DFT results

Na4BiInO6 (C2, no. 5)
functional: DFT (r2SCAN)
number of electrons in occupied 5p states per In atom: 0.7
normalized first moment of the occupied In 5p projected density of states about the VBM: -2.30 eV
number of electrons in occupied 2p states per O atom: 5.1
normalized first moment of the occupied O 2p projected density of states about the VBM: -1.27 eV

Y3Ir2Pd (Cmmm, no. 65)
functional: DFT (r2SCAN)
unscreened Drude plasma energy: 5.06 eV
minimum Drude plasma frequency over polarization directions: 3.93 eV
energy of the lowest plasmon mode: 10.98 eV
LSPR quality factor −ε′/ε″ (λ = 633 nm): 0.64
absorptance averaged over the solar spectrum in the opaque limit: 39 %
visible light transmission (VLT) through a 10 nm film: 42 %